Calculated properties

C$_{16}$H$_{20}$Cl$_{2}$N$_{4}$O$_{4}$ [C2, monoclinic]
functional: r2SCAN+rVV10 shifted to the HSE06 gap
refractive index along the a axis at 589 nm: 1.57
index of refraction along b at a wavelength of 589 nm: 1.83
refractive index at 589 nm normal to the ab plane: 1.98

CsSnBrF$_{2}$ [Cm, monoclinic]
functional: r2SCAN+rVV10 shifted to the HSE06 gap
index of refraction at 589 nm along a principal axis tilted 50° from a: 1.76
index of refraction along b at a wavelength of 589 nm: 1.82
589 nm refractive index for polarization 30° off the c-axis: 1.96

SnGe$_{4}$O$_{9}$ [C2, monoclinic]
functional: r2SCAN shifted to the HSE06 gap
589 nm refractive index for polarization 24° off the c-axis: 1.91
index of refraction along b at a wavelength of 589 nm: 1.94
index of refraction at 589 nm along a principal axis tilted 49° from a: 1.97

Tl$_{2}$CuCdCl$_{6}$ [I4/m, tetragonal]
functional: r2SCAN+rVV10 shifted to the HSE06 gap
ordinary index n$_{o}$ at 589 nm (E ⊥ c): 2.37
refractive index at 589 nm for light polarized along c: 2.15

TmLuS$_{2}$Br$_{2}$ [Pmm2, orthorhombic]
functional: r2SCAN+rVV10 shifted to the HSE06 gap
refractive index along the a axis at 589 nm: 2.22
index of refraction along b at a wavelength of 589 nm: 2.27
refractive index at 589 nm for light polarized along c: 2.12

Li$_{8}$Bi$_{2}$Po [Immm, orthorhombic]
functional: r2SCAN shifted to the HSE06 gap + spin-orbit coupling
refractive index along the a axis at 589 nm: 3.59
index of refraction along b at a wavelength of 589 nm: 3.66
refractive index at 589 nm for light polarized along c: 3.63

SnWO$_{4}$ [P2$_{1}$/c, monoclinic]
functional: r2SCAN shifted to the HSE06 gap
index of refraction along b at a wavelength of 589 nm: 2.38
index of refraction at 589 nm along a principal axis tilted 25° from a: 2.44
589 nm refractive index for polarization 10° off the c-axis: 2.55

RbC2N3 [P21/c]
functional: r2SCAN shifted to the HSE06 gap
index of refraction at 589 nm along a principal axis tilted 15° from a: 1.47
index of refraction along b at a wavelength of 589 nm: 1.77
589 nm refractive index for polarization 23° off the c-axis: 2.03

YOI [P4/nmm]
functional: r2SCAN+rVV10 shifted to the HSE06 gap
ordinary index n$_{o}$ at 589 nm (E ⊥ c): 2.23
refractive index at 589 nm for light polarized along c: 2.09

orthorhombic Tl₂US₄ [#55]
functional: r2SCAN+rVV10 shifted to the HSE06 gap
refractive index along the a axis at 589 nm: 3.73
index of refraction along b at a wavelength of 589 nm: 3.98
refractive index at 589 nm for light polarized along c: 3.26

BaCrSn$_{2}$F$_{8}$ [P$\bar{1}$, triclinic]
functional: r2SCAN+U+rVV10 shifted to the HSE06 gap
589 nm refractive index for polarization 33° off the c-axis: 1.80
refractive index n at 55° from [010] (λ = 589 nm): 1.84
refractive index n at 36° from [010] (λ = 589 nm): 1.89

Ag$_{3}$V$_{4}$S$_{8}$ [Cm, monoclinic]
functional: r2SCAN shifted to the HSE06 gap
index of refraction along b at a wavelength of 589 nm: 2.25
589 nm refractive index for polarization 24° off the c-axis: 3.48
index of refraction at 589 nm along a principal axis tilted 54° from a: 3.76

NaAgMn2Br6 [R3]
functional: r2SCAN+U+rVV10 shifted to the HSE06 gap
ordinary index n$_{o}$ at 589 nm (E ⊥ c): 2.01
refractive index at 589 nm for light polarized along c: 1.99

NaTlMgCl6 [P-31c]
functional: r2SCAN+rVV10 shifted to the HSE06 gap
ordinary index n$_{o}$ at 589 nm (E ⊥ c): 1.89
refractive index at 589 nm for light polarized along c: 1.84

MgNi4O5(O2)2 [P2/c]
functional: r2SCAN+U shifted to the HSE06 gap
index of refraction at 589 nm approximately perpendicular to the bc-plane: 2.54
index of refraction along b at a wavelength of 589 nm: 1.94
589 nm refractive index for polarization 6° off the c-axis: 2.56

Cs$_{2}$Li$_{2}$HfPo$_{4}$ [C222, orthorhombic]
functional: r2SCAN+rVV10 shifted to the HSE06 gap
refractive index along the a axis at 589 nm: 2.61
index of refraction along b at a wavelength of 589 nm: 2.62
refractive index at 589 nm for light polarized along c: 2.56